Simulation summary

When Y<sub>3</sub>Cu (space group P4/mmm) is calculated with DFT (r2SCAN), the net magnetic moment μ is 0.0 μB/atom. We ran r2SCAN+rVV10 on TlUSe<sub>2</sub>Cl (space group P2<sub>1</sub>/m) and found that its net magnetic moment μ is 0.0 μB/atom. We ran DFT (r2SCAN) on olivine NaYbGeO<sub>4</sub> and found that its net magnetic moment μ is 0.1 μB/atom. We ran DFT (r2SCAN) on Sc<sub>6</sub>AgIn<sub>5</sub> (space group P2/m) and found that its net magnetic moment μ is 0.0 μB/atom. When ordered Ba<sub>0.5</sub>Sr<sub>0.5</sub>CuO<sub>2</sub> (space group Amm2) is calculated with r2SCAN+U, the net magnetic moment μ is 0.0 μB/atom. When Lu<sub>2</sub>In (space group P6<sub>3</sub>/mmc) is calculated with DFT (r2SCAN), the net magnetic moment μ is 0.1 μB/atom. When U<sub>2</sub>In<sub>3</sub>Sn<sub>3</sub> (space group Pmmm) is calculated with DFT (r2SCAN), the net magnetic moment μ is 0.0 μB/atom. We ran DFT (r2SCAN) on Rb<sub>3</sub>Ac<sub>2</sub>PuO<sub>6</sub> (space group C2/m) and found that its net magnetic moment μ is 0.0 μB/atom. We ran r2SCAN+rVV10 on LaYbSe<sub>3</sub> (space group Cmcm) and found that its net magnetic moment μ is 0.0 μB/atom. When AlTi<sub>3</sub>S<sub>6</sub> (space group C2/c) is calculated with DFT (r2SCAN), the net magnetic moment μ is 0.0 μB/atom. When Cu3(TeO3)2Br2 (space group C2/m) is calculated with r2SCAN+rVV10, the net magnetic moment μ is 0.0 μB/atom. When VNiPd4 (space group C2/m) is calculated with DFT (r2SCAN), the net magnetic moment μ is 0.2 μB/atom.